Calculated properties

Crystal	Symmetry	System	Theory	Remark	Result
monoclinic MnAu<sub>3</sub>Al	P2<sub>1</sub>/m, No. 11	-	hybrid DFT (HSE06)	-	density of states within about 0.2 eV of the Fermi level 0.228 states/eV per atom; spin polarisation near the Fermi level -16.81 %; largest spin moment on one atom 4.456 μB
monoclinic K<sub>4</sub>NaLiB<sub>2</sub>P<sub>4</sub>	Cm, No. 8	-	DFT (r2SCAN)	-	volume 25.8 Å³/atom
tetragonal PbZn<sub>4</sub>Te<sub>5</sub>	I4/mmm, No. 139	-	MACE-MPA-0 (machine-learned potential)	without LO-TO splitting	highest zone-center phonon 162 cm-1
RuCuZn2	P4/mmm	-	DFT (PBEsol)	-	volume 12.8 Å³/atom
monoclinic Sc<sub>3</sub>AlN<sub>4</sub>	P2<sub>1</sub>/m, No. 11	-	DFT (r2SCAN)	-	density 4.231 g/cm³; mean distance to the nearest neighbour 2.170 Å; lattice constant a 5.402 Å; lattice constant b 3.113 Å; lattice constant c 10.32 Å; β of the conventional cell 99.68 °
NbWS2Se2	Pm	+0.8% biaxial strain in the (001) plane	r²SCAN+D3(BJ)	-	lattice constant a 5.779 Å; lattice constant b 3.332 Å; lattice constant c 12.60 Å; density 6.827 g/cm³; mean distance to the nearest neighbour 2.478 Å; shortest distance from S to its first shell of neighbours 2.426 Å
α-ditantalum carbide	-	-	DFT (r2SCAN)	doubtful	mean Fermi velocity 4.567 10⁵ m/s
CsRbNa2Cd2O4	C2	+2.4% biaxial strain in the (001) plane, other dimensions held	DFT (r2SCAN)	-	hole mass (harmonic mean over directions) 1.475 m_e; energy relative to the unstrained cell 7.061 meV/atom; mean in-plane stress, positive in tension 2.449 GPa
orthorhombic Ba<sub>3</sub>RuO<sub>5</sub>	Immm, No. 71	-	DFT (r2SCAN)	-	magnetic moment 0.22 μB/atom
tetragonal Na<sub>4</sub>TeO<sub>5</sub>	I4, No. 79	-	hybrid DFT (HSE06)	-	calculated smallest direct gap 3.760 eV
tetragonal V<sub>4</sub>Mo<sub>3</sub>Fe	P4/mmm, No. 123	-	LAK	doubtful: it includes the strain energy of another functional's geometry	formation energy -0.07 eV/atom
orthorhombic Y<sub>2</sub>ScGaN<sub>4</sub>	Pmmm, No. 47	-	PET-MAD-S 1.6 (machine-learned potential)	-	volume 12.8 Å³/atom
rhombohedral In<sub>2</sub>CoNiBi<sub>2</sub>	R3m, No. 160	-	MACE-MPA-0 (machine-learned potential)	-	formation energy 0.03 eV/atom
monoclinic C<sub>2</sub>H<sub>9</sub>N<sub>4</sub>O<sub>4</sub>Bi	Cc, No. 9	-	r²SCAN+D3(BJ)	-	volume 9.4 Å³/atom
YSc4InN6	P2/m	-	DFT (r2SCAN)	-	density 5.303 g/cm³; mean distance to the nearest neighbour 2.275 Å; lattice constant a 5.617 Å; lattice constant b 3.261 Å; lattice constant c 7.995 Å; β of the conventional cell 90.30 °
Sr2PtNiO6	R-3	-	DFT (PBEsol)	-	density of states within about 0.2 eV of the Fermi level 0.634 states/eV per atom
rhombohedral Au<sub>4</sub>Co<sub>3</sub>IrTe<sub>8</sub>	R-3m, No. 166	-	hybrid DFT (HSE06)	doubtful: it includes the strain energy of another functional's geometry	formation energy -0.19 eV/atom
V3NiN	Pm-3m	on the lattice of V3PtN	BEEF-vdW	-	magnetic moment 0.00 μB/atom
tetragonal CsRbH<sub>2</sub>	P4/mmm, No. 123	-	DFT (PBEsol)	-	lowest optical phonon at the zone centre (negative if imaginary) 28.66 cm⁻¹; mean electronic relative permittivity 3.716; long-wavelength refractive index (mean over directions) 1.928; birefringence (extraordinary less ordinary index) -0.012
monoclinic Ta<sub>4</sub>NbV<sub>3</sub>Fe<sub>4</sub>	P2/m, No. 10	-	OFR2	-	volume 13.9 Å³/atom
Sn2Hg3Se2Te3	C2/m	-	DFT-LDA	-	density of states within about 0.2 eV of the Fermi level 0.282 states/eV per atom
monoclinic C<sub>5</sub>H<sub>5</sub>Cl<sub>3</sub>Zr	P2<sub>1</sub>/m, No. 11	at 1.5 GPa	r²SCAN+D3(BJ)-ATM	-	volume 13.5 Å³/atom
tetragonal Co<sub>2</sub>Ir<sub>4</sub>GaAl	P4/mmm, No. 123	-	hybrid DFT (HSE06)	-	magnetic moment 0.58 μB/atom
orthorhombic YCoIr<sub>4</sub>	Cmmm, No. 65	at 10 GPa	DFT (r2SCAN)	-	lattice constant a 5.253 Å; lattice constant b 8.570 Å; lattice constant c 4.194 Å; density 16.12 g/cm³; mean distance to the nearest neighbour 2.552 Å; shortest distance from Co to its first shell of neighbours 2.455 Å
MoCr3Al2C2	P3m1	+1% biaxial strain in the (10-10) plane, other dimensions held	DFT (r2SCAN)	-	mean distance to the nearest neighbour 2.158 Å; shortest distance from Mo to its first shell of neighbours 2.108 Å; longest distance from Mo to its first shell of neighbours 2.116 Å
InMnVCl6	P312	-	DFT (r2SCAN)	-	volume 25.1 Å³/atom
monoclinic Sn<sub>2</sub>SSe<sub>3</sub>	Cm, No. 8	Cm order with 46% unlike pairs	r²SCAN0	doubtful: it includes the strain energy of another functional's geometry	energy relative to the Cm order with 50% unlike pairs 0.116 meV/atom
P3-NaVS<sub>2</sub>	-	-1% uniaxial strain along [11-20]	DFT (r2SCAN)	not the ground state	spin polarisation near the Fermi level 100 %
TiFe6Ge4Si2	P6/mmm	+1.5% uniaxial strain along [1-100]	DFT (r2SCAN)	doubtful: this method may have relaxed the cell to another structure than the given one	energy relative to the unstrained cell 1.835 meV/atom; uniaxial stress, positive in tension 2.921 GPa
PdAuIn2	P-3m1	-	LAK	-	volume 23.4 Å³/atom
Ba2CdAuZn4	Pm	-	DFT (r2SCAN)	-	density 7.282 g/cm³; mean distance to the nearest neighbour 2.817 Å; lattice constant a 5.004 Å; lattice constant b 7.031 Å; lattice constant c 6.022 Å; β of the conventional cell 114.5 °
cubic Mg<sub>2</sub>Sc<sub>6</sub>O	Fm-3m, No. 225	at 1.5 GPa	hybrid DFT (HSE06)	-	calculated band gap 0.00 eV